First-principles data

Compound, System, Method, Remark, Quadrupole coupling C_Q of ⁶⁷Zn [MHz]
amorphous InGaZnO₄ generated with a cooling rate of 3 K/ps, "Zn atom (bonded to 4 O at 1.85 to 2.09 Å), no defects, quench #5", r2SCAN with semicore states, such values missed their lab check; a learned potential made the glass, 26.6